At the r2SCAN meta-GGA level, Nb2GaC (niobium gallium carbide) (space group #166) shows a length of lattice vector a of 3.148 Å, a c lattice constant of 20.40 Å, a crystal density of 7.610 g/cm^3 and a mean NN distance of 2.347 Å. Experimentally, Nb2GaC (P63/mmc) has a density of 7.73 g/cm³.
According to r2SCAN+D3(BJ), MgAu2F12 (space group P-4m2) (at 1 GPa) has a length of lattice vector a of 5.875 Å, a c lattice constant of 6.299 Å, a crystal density of 4.935 g/cm^3, a mean NN distance of 1.943 Å, a shortest center-to-vertex distance in the F coordination polyhedron of 1.900 Å and a largest F–ligand distance in the first coordination shell of 1.930 Å.
At the r2SCAN meta-GGA level, intermetallic Ba2IrAu (space group #160) shows a length of lattice vector a of 4.597 Å, a c lattice constant of 25.45 Å, a crystal density of 7.101 g/cm^3, a mean NN distance of 2.999 Å, a shortest center-to-vertex distance in the Au coordination polyhedron of 2.654 Å and a largest Au–ligand distance in the first coordination shell of 2.654 Å.
According to HSE06 hybrid DFT, AgAlSe2O8 (space group C2/m) (at 4 GPa) has a length of lattice vector a of 7.949 Å, a unit cell dimension b of 5.288 Å, a c lattice constant of 7.059 Å, a crystal density of 4.723 g/cm^3, a mean NN distance of 1.718 Å and a shortest center-to-vertex distance in the Ag coordination polyhedron of 2.493 Å.
At the r2SCAN meta-GGA level, HfNb2P (hafnium niobium phosphide) (space group #63) (biaxially strained by +1.5% in the (001) plane) shows a length of lattice vector a of 3.557 Å, a unit cell dimension b of 10.04 Å, a c lattice constant of 7.921 Å, a crystal density of 9.281 g/cm^3, a mean NN distance of 2.607 Å and a shortest center-to-vertex distance in the Nb coordination polyhedron of 2.551 Å.
According to r2SCAN meta-GGA, Zr8Co2N (space group C2/m) (-2.4% uniaxial strain along [010]) has a length of lattice vector a of 16.08 Å, a unit cell dimension b of 3.215 Å, a c lattice constant of 8.010 Å, a crystal density of 6.953 g/cm^3, a mean NN distance of 2.445 Å and a shortest center-to-vertex distance in the Zr coordination polyhedron of 2.221 Å.
According to DFT (PBEsol), BaPtAl2 (space group Cmcm) has a length of lattice vector a of 4.251 Å, a unit cell dimension b of 12.16 Å, a c lattice constant of 7.326 Å, a crystal density of 6.778 g/cm^3 and a mean NN distance of 2.711 Å.
At the r2SCAN meta-GGA level, intermetallic MgFe2Pd9 (space group #139) shows a length of lattice vector a of 5.499 Å, a c lattice constant of 23.21 Å, a crystal density of 10.35 g/cm^3 and a mean NN distance of 2.717 Å.
According to DFT (PBEsol), intermetallic Ni3PtAg5 (space group #44) (ferromagnetic order) has a length of lattice vector a of 3.836 Å, a unit cell dimension b of 8.241 Å, a c lattice constant of 8.212 Å, a crystal density of 11.65 g/cm^3 and a mean NN distance of 2.575 Å.
At the r2SCAN+D3(BJ) level, TaPd3TeSe7 (space group #6) (+1.2% axial strain in the [001] direction) shows a length of lattice vector a of 5.553 Å, a unit cell dimension b of 3.633 Å, a c lattice constant of 13.04 Å, a crystal density of 7.469 g/cm^3, a mean NN distance of 2.521 Å and a shortest center-to-vertex distance in the Pd coordination polyhedron of 2.486 Å.
At the r2SCAN meta-GGA level, intermetallic SrCaMgAl7 (space group #115) (external pressure of 2 GPa) shows a length of lattice vector a of 4.343 Å, a c lattice constant of 22.74 Å, a crystal density of 2.640 g/cm^3, a mean NN distance of 2.754 Å, a shortest center-to-vertex distance in the Ca coordination polyhedron of 3.305 Å and a largest Ca–ligand distance in the first coordination shell of 3.620 Å.
According to r2SCAN meta-GGA, Pd2Sn (space group P63/mmc) has a length of lattice vector a of 4.535 Å, a c lattice constant of 5.668 Å, a crystal density of 10.91 g/cm^3 and a mean NN distance of 2.690 Å. Experiment gives Pd2Sn (paolovite, Pnma) a density of 11.08 g/cm³ (calculated from cell, X-ray).